First-principles data

PBE run on Zr3W3C5 (#8) (remark: doubtful: it includes the strain energy of another functional's geometry) finished: heat of formation = -0.5 eV atom⁻¹
PBE run on ordered AgCl0.5Br0.5 (#38) (remark: doubtful: it includes the strain energy of another functional's geometry) finished: heat of formation = -0.4 eV atom⁻¹